Computed values

formula & symmetry & system & theory & remark & CQ(¹³⁷Ba) [MHz] & site spin magnetisation (Voronoi-cell integration) [electrons] \\
\hline
monoclinic HfO2 & P21/c & Ba on Hf's site next to Nb on Hf's site, charge 0, spin 1/2, about C1 symmetry, nucleus: Ba with 8 O at 2.41 to 3.27 Å, part of the defect, 4.42 Å from the atom with the most spin & r²SCAN on HSE06 geometries & this charge is never the stable one & -117 & 0.024 \\